{"formula": "tetragonal Ta5W3", "sg": "P4/mmm, tetragonal", "case": "uniaxially strained by -2.4% along [001]", "xc": "DFT (r2SCAN)", "electronic density of states near the Fermi level (within about 0.2 eV) [states/eV per atom]": 0.834, "strain-induced change in total energy [meV atom⁻¹]": 5.716, "axial stress under uniaxial loading (tensile positive) [GPa]": -4.774}
{"formula": "FeCo2Ga", "sg": "Fm-3m", "xc": "vdW-DF2", "electronic density of states near the Fermi level (within about 0.2 eV) [states/eV per atom]": 0.251, "Fermi velocity averaged over the Fermi surface [10⁵ m/s]": 6.604, "spin polarization near EF [%]": 64.42, "maximum local spin moment [Bohr magnetons]": 2.786}